Simulation summary

compound  symmetry  system  functional  remark  result
cobalt disilicide  Fm-3m  Rh_i diffusion  r2SCAN  -  Bader charge of Rh (at the transition state) -0.89 e; magnetic moment of Rh (at the transition state) 0.02 μB; relaxation volume (at the transition state) 16.7 Å³; shortest Rh-Si distance (at the transition state) 2.33 Å; shortest Rh-Co distance (at the transition state) 2.63 Å
Rh atom dissolved interstitially in amorphous GeSe  -  charge +1, mean over cells  r2SCAN  a learned potential made the glass  Bader charge of Rh (at the start of migration) -0.17 e; net spin moment (at the start of migration) 0.0 μB; distance from Rh to its nearest atom (at the start of migration) 2.38 Å; strain energy of the glass (at the start of migration) 1.25 eV
one Rh interstitial in phosphorus-doped silica glass with one P per eight Si  -  charge -1, mean over cells' lowest sites  r2SCAN  the glass is a bond-switching model  Bader charge of Rh -0.25 e; net spin moment 0.0 μB
NbC  Fm-3m  Rh on C's site  r2SCAN  -  Bader charge of Rh -1.20 e; magnetic moment of Rh 0 μB; relaxation volume 11.9 Å³; shortest Rh-Nb distance 2.46 Å; shortest Rh-C distance 3.19 Å